Simulation summary

Task: estimate the harmonic transition-state theory on optB88-vdW//rev-vdW-DF2 result for the reaction NH2* → NH* + H* on Mo(110) precovered with 12.5 NH per nm² (surface cell area 1.12 nm²) (remark: the same calculation in rev-vdW-DF2 missed its lab check on clean surfaces' barriers; the layer rearranges into a higher form than its reference, and a lower one may exist; the barrier may be too high, as the path starts above the reactants' lowest state).
Answer: log10 of the backward rate constant in site⁻¹ s⁻¹ at 300 °C and unit coverages 1.1